At the r2SCAN on HSE06 geometries level, a phosphorus–vacancy defect pair (P_Si–V_Si) in alpha-quartz silicon(IV) oxide (P3221, no. 154) (charge 0, spin 1/2, about C1 symmetry, nucleus: O with 2 Si at 1.67 Å, part of the defect, 2.86 Å from the atom with the most spin) shows a quadrupole coupling eQVzz/h of ¹⁷O of -7.75 MHz and a net spin on the atom (in its Voronoi cell) of -0.001 electrons.
At the r2SCAN on HSE06 geometries level, tantalum at an interstitial site in baddeleyite-type hafnium(IV) oxide (charge +2, spin 1/2, about C1 symmetry, nucleus: O with 1 Ta at 2.12 Å and 4 Hf at 2.13 to 2.44 Å, 2.12 Å from the atom with the most spin) (remark: the sign means little, as η is near 1) shows a quadrupole coupling eQVzz/h of ¹⁷O of 1.95 MHz.
According to r2SCAN on HSE06 geometries, copper on the aluminum site in sapphire (aluminum(III) oxide) (charge +1, spin 1/2, about C1 symmetry, nucleus: O with 3 Al at 1.88 to 1.98 Å and 1 Cu at 1.99 Å, 1.99 Å from the atom with the most spin) has a quadrupole coupling eQVzz/h of ¹⁷O of -4.07 MHz and a net spin on the atom (in its Voronoi cell) of 0.166 electrons.
According to r2SCAN on HSE06 geometries, titanium on the hafnium site in ordered Hf0.5Zr0.5O2 (Pc, no. 7) (polar orthorhombic phase, Hf and Zr in alternate (001) planes, charge -2, spin 1, about C1 symmetry, nucleus: O with 2 Zr at 2.11 to 2.18 Å, 1 Hf at 2.18 Å and 1 Ti at 2.19 Å, 2.19 Å from the atom with the most spin) has a quadrupole coupling eQVzz/h of ¹⁷O of -1.11 MHz and a net spin on the atom (in its Voronoi cell) of 0.028 electrons.
At the r2SCAN on HSE06 geometries level, a hydrogen–hydrogen defect pair (H_i–H_i) in hafnium(IV) silicate (I41/amd, no. 141) (charge -1, spin 1/2, about C2 symmetry, nucleus: O with 1 Si at 1.70 Å and 2 Hf at 2.10 to 2.22 Å, 2.57 Å from the atom with the most spin, mean of 2 alike) (remark: this charge is never the stable one) shows a quadrupole coupling eQVzz/h of ¹⁷O of -2.89 MHz and a net spin on the atom (in its Voronoi cell) of 0.020 electrons.
According to r2SCAN on HSE06 geometries, copper on the titanium site in rutile (titanium(IV) oxide) (charge +2, spin 5/2, about C1 symmetry, nucleus: O with 1 Cu at 1.97 Å and 2 Ti at 2.13 to 2.16 Å, 1.97 Å from the atom with the most spin, mean of 3 alike) (remark: a lower, rearranged state exists) has a quadrupole coupling eQVzz/h of ¹⁷O of -11.6 MHz and a net spin on the atom (in its Voronoi cell) of 0.958 electrons.